PbCN2 (Pnma): calculated and measured properties

Density: lab: 6.8 g/cm³ | calculated: DFT (r2SCAN) 6.37 g/cm³; r2SCAN+rVV10 6.61 g/cm³